m-HfO₂, hafnium-site tungsten complexed with hafnium-site aluminum (W(Hf)–Al(Hf)), in its lowest form at each charge | HSE (remark: the supercell may bias an open shell's anisotropy; not checked against measurements) | ΔEf (q = -1, EF = E_VBM) at a hydrostatic volume change ΔV/V0 = -1.5%: -132 meV | ΔEf (q = -1, EF = E_VBM) at a hydrostatic volume change ΔV/V0 = +1.5%: 156 meV | formation enthalpy change of the defect in charge state -1 with -2% equibiaxial strain in the (001) plane, Fermi energy at the valence-band edge: -401 meV | formation enthalpy change of the defect in charge state -1 with +2% equibiaxial strain in the (001) plane, Fermi energy at the valence-band edge: 337 meV | ΔEf (q = -1, EF = E_VBM) at -1% strain under uniaxial stress along [100]: 1 meV | ΔEf (q = -1, EF = E_VBM) at +1% strain under uniaxial stress along [100]: 5 meV
zinc-blende CdTe, cadmium vacancy complexed with tellurium-site fluorine (V(Cd)–F(Te)), in its lowest form at each charge | HSE (remark: not checked against measurements) | ΔEf (q = -1, EF = E_VBM) at a hydrostatic volume change ΔV/V0 = -1.5%: -116 meV | ΔEf (q = -1, EF = E_VBM) at a hydrostatic volume change ΔV/V0 = +1.5%: 88 meV | strain-induced change in formation energy of the defect in charge state -1 with the Fermi level at the valence band maximum, most favourable orientation, (001) biaxial strain of -2%: -237 meV | strain-induced change in formation energy of the defect in charge state -1 with the Fermi level at the valence band maximum, most favourable orientation, (001) biaxial strain of +2%: -53 meV | E_form(ε = -1%) − E_form(ε = 0), uniaxial σ ∥ [110], q = -1, EF = EV, lowest-energy orientation: -103 meV | E_form(ε = +1%) − E_form(ε = 0), uniaxial σ ∥ [110], q = -1, EF = EV, lowest-energy orientation: -13 meV
wurtzite GaN, gallium-site cadmium complexed with gallium-site beryllium (Cd(Ga)–Be(Ga)), in its lowest form at each charge | HSE (remark: not checked against measurements) | ΔEf (q = -1, EF = E_VBM) at a hydrostatic volume change ΔV/V0 = -1.5%: 25 meV | ΔEf (q = -1, EF = E_VBM) at a hydrostatic volume change ΔV/V0 = +1.5%: -31 meV | formation enthalpy change of the defect in charge state -1 with -2% equibiaxial strain in the (001) plane, Fermi energy at the valence-band edge: -84 meV | formation enthalpy change of the defect in charge state -1 with +2% equibiaxial strain in the (001) plane, Fermi energy at the valence-band edge: -146 meV | E_form(ε = -1%) − E_form(ε = 0), uniaxial σ ∥ [100], q = -1, EF = EV, lowest-energy orientation: -61 meV | E_form(ε = +1%) − E_form(ε = 0), uniaxial σ ∥ [100], q = -1, EF = EV, lowest-energy orientation: -53 meV
HfSiO4 (I41/amd), N on O's site next to Ti on Hf's site, in its lowest form at each charge | HSE (remark: not checked against measurements) | ΔEf (q = -1, EF = E_VBM) at a hydrostatic volume change ΔV/V0 = -1.5%: -60 meV | ΔEf (q = -1, EF = E_VBM) at a hydrostatic volume change ΔV/V0 = +1.5%: 42 meV | formation enthalpy change of the defect in charge state -1 with -2% equibiaxial strain in the (001) plane, Fermi energy at the valence-band edge: -243 meV | formation enthalpy change of the defect in charge state -1 with +2% equibiaxial strain in the (001) plane, Fermi energy at the valence-band edge: 103 meV | E_form(ε = -1%) − E_form(ε = 0), uniaxial σ ∥ [100], q = -1, EF = EV, lowest-energy orientation: -57 meV | E_form(ε = +1%) − E_form(ε = 0), uniaxial σ ∥ [100], q = -1, EF = EV, lowest-energy orientation: 23 meV
alpha-quartz GeO₂ (P3₁21), oxygen-site nitrogen complexed with germanium-site aluminum (N(O)–Al(Ge)), in its lowest form at each charge | HSE (remark: the pair may not be bound; the supercell may bias an open shell's anisotropy; not checked against measurements) | ΔEf (q = -1, EF = E_VBM) at a hydrostatic volume change ΔV/V0 = -1.5%: 22 meV | ΔEf (q = -1, EF = E_VBM) at a hydrostatic volume change ΔV/V0 = +1.5%: -25 meV | formation enthalpy change of the defect in charge state -1 with -2% equibiaxial strain in the (001) plane, Fermi energy at the valence-band edge: 45 meV | formation enthalpy change of the defect in charge state -1 with +2% equibiaxial strain in the (001) plane, Fermi energy at the valence-band edge: -79 meV | E_form(ε = -1%) − E_form(ε = 0), uniaxial σ ∥ [100], q = -1, EF = EV, lowest-energy orientation: 2 meV | E_form(ε = +1%) − E_form(ε = 0), uniaxial σ ∥ [100], q = -1, EF = EV, lowest-energy orientation: -28 meV
4H-SiC (P63mc), Mg on Si's site next to Sc on Si's site, in its lowest form at each charge | HSE (remark: the spin is unsure; not checked against measurements) | ΔEf (q = -1, EF = E_VBM) at a hydrostatic volume change ΔV/V0 = -1.5%: 365 meV | ΔEf (q = -1, EF = E_VBM) at a hydrostatic volume change ΔV/V0 = +1.5%: -362 meV | formation enthalpy change of the defect in charge state -1 with -2% equibiaxial strain in the (001) plane, Fermi energy at the valence-band edge: 907 meV | formation enthalpy change of the defect in charge state -1 with +2% equibiaxial strain in the (001) plane, Fermi energy at the valence-band edge: -1157 meV | E_form(ε = -1%) − E_form(ε = 0), uniaxial σ ∥ [100], q = -1, EF = EV, lowest-energy orientation: 88 meV | E_form(ε = +1%) − E_form(ε = 0), uniaxial σ ∥ [100], q = -1, EF = EV, lowest-energy orientation: -278 meV
cubic ZnSe, zinc–selenium divacancy (V(Zn)–V(Se)), in its lowest form at each charge | HSE (remark: not checked against measurements) | ΔEf (q = -2, EF = E_VBM) at a hydrostatic volume change ΔV/V0 = -1.5%: -238 meV | strain-induced change in formation energy of the defect in charge state -2 with the Fermi level at the valence band maximum, most favourable orientation, (001) biaxial strain of -2%: -414 meV | E_form(ε = -1%) − E_form(ε = 0), uniaxial σ ∥ [110], q = -2, EF = EV, lowest-energy orientation: -181 meV | E_form(ε = +1%) − E_form(ε = 0), uniaxial σ ∥ [110], q = -2, EF = EV, lowest-energy orientation: -16 meV
zinc-blende ZnS (F4̄3m), zinc-site sodium complexed with zinc-site silver (Na(Zn)–Ag(Zn)), in its lowest form at each charge | HSE (remark: not checked against measurements) | ΔEf (q = -1, EF = E_VBM) at a hydrostatic volume change ΔV/V0 = -1.5%: 131 meV | ΔEf (q = -1, EF = E_VBM) at a hydrostatic volume change ΔV/V0 = +1.5%: -131 meV | strain-induced change in formation energy of the defect in charge state -1 with the Fermi level at the valence band maximum, most favourable orientation, (001) biaxial strain of -2%: 3 meV | strain-induced change in formation energy of the defect in charge state -1 with the Fermi level at the valence band maximum, most favourable orientation, (001) biaxial strain of +2%: -298 meV | E_form(ε = -1%) − E_form(ε = 0), uniaxial σ ∥ [110], q = -1, EF = EV, lowest-energy orientation: -50 meV | E_form(ε = +1%) − E_form(ε = 0), uniaxial σ ∥ [110], q = -1, EF = EV, lowest-energy orientation: -81 meV
wurtzite AlN, hydrogen interstitial complexed with aluminum-site scandium (Hᵢ–Sc(Al)), in its lowest form at each charge | HSE (remark: not checked against measurements) | ΔEf (q = -1, EF = E_VBM) at a hydrostatic volume change ΔV/V0 = -1.5%: 214 meV | ΔEf (q = -1, EF = E_VBM) at a hydrostatic volume change ΔV/V0 = +1.5%: -210 meV | formation enthalpy change of the defect in charge state -1 with -2% equibiaxial strain in the (001) plane, Fermi energy at the valence-band edge: 568 meV | formation enthalpy change of the defect in charge state -1 with +2% equibiaxial strain in the (001) plane, Fermi energy at the valence-band edge: -609 meV | E_form(ε = -1%) − E_form(ε = 0), uniaxial σ ∥ [100], q = -1, EF = EV, lowest-energy orientation: 90 meV | E_form(ε = +1%) − E_form(ε = 0), uniaxial σ ∥ [100], q = -1, EF = EV, lowest-energy orientation: -118 meV
monoclinic Ga₂O₃, lithium interstitial complexed with gallium-site iron (Liᵢ–Fe(Ga)), in its lowest form at each charge | HSE (remark: the supercell may bias an open shell's anisotropy; not checked against measurements) | ΔEf (q = +1, EF = E_VBM) at a hydrostatic volume change ΔV/V0 = -1.5%: 129 meV | ΔEf (q = +1, EF = E_VBM) at a hydrostatic volume change ΔV/V0 = +1.5%: -122 meV | formation enthalpy change of the defect in charge state +1 with -2% equibiaxial strain in the (001) plane, Fermi energy at the valence-band edge: 376 meV | formation enthalpy change of the defect in charge state +1 with +2% equibiaxial strain in the (001) plane, Fermi energy at the valence-band edge: -230 meV | ΔEf (q = +1, EF = E_VBM) at -1% strain under uniaxial stress along [100]: 100 meV | ΔEf (q = +1, EF = E_VBM) at +1% strain under uniaxial stress along [100]: -98 meV
ordered Hf₀.₅Zr₀.₅O₂ (Pc), hafnium-site titanium complexed with hafnium-site gallium (Ti(Hf)–Ga(Hf)), an ordered alloy, in its lowest form at each charge | HSE (remark: not checked against measurements) | ΔEf (q = -1, EF = E_VBM) at a hydrostatic volume change ΔV/V0 = -1.5%: -61 meV | ΔEf (q = -1, EF = E_VBM) at a hydrostatic volume change ΔV/V0 = +1.5%: 21 meV | formation enthalpy change of the defect in charge state -1 with -2% equibiaxial strain in the (001) plane, Fermi energy at the valence-band edge: -198 meV | formation enthalpy change of the defect in charge state -1 with +2% equibiaxial strain in the (001) plane, Fermi energy at the valence-band edge: -141 meV | ΔEf (q = -1, EF = E_VBM) at -1% strain under uniaxial stress along [100]: 13 meV | ΔEf (q = -1, EF = E_VBM) at +1% strain under uniaxial stress along [100]: -45 meV
theta-Al₂O₃, oxygen-site fluorine complexed with oxygen-site fluorine (F(O)–F(O)), in its lowest form at each charge | HSE (remark: the pair may not be bound; not checked against measurements) | ΔEf (q = +2, EF = E_VBM) at a hydrostatic volume change ΔV/V0 = -1.5%: 72 meV | ΔEf (q = +2, EF = E_VBM) at a hydrostatic volume change ΔV/V0 = +1.5%: -76 meV | formation enthalpy change of the defect in charge state +2 with -2% equibiaxial strain in the (001) plane, Fermi energy at the valence-band edge: 134 meV | formation enthalpy change of the defect in charge state +2 with +2% equibiaxial strain in the (001) plane, Fermi energy at the valence-band edge: -152 meV | ΔEf (q = +2, EF = E_VBM) at -1% strain under uniaxial stress along [100]: -18 meV | ΔEf (q = +2, EF = E_VBM) at +1% strain under uniaxial stress along [100]: 15 meV